DFT results

formula; symmetry; method; remark; ω_max(Γ) [1/cm]
YAuZn2Ge; I4mm; PET-OMat-S (machine-learned potential); without LO-TO splitting; 216
Ti-Zr-Fe compound Ti4ZrFe5; P4/mmm; DFT-LDA; without LO-TO splitting; 389
Pd4Ir4Si3Ge; I4mm; DFT (PBEsol); without LO-TO splitting; 441
strontium magnesium chromium oxide (SrMgCr2O8); I-4m2; CAM-B3LYP+SOC; without LO-TO splitting; 1013